- MoWTe$_4$ (#51), 2D slab, 1 monolayer: rVV10 electron affinity (EA) 3.90 eV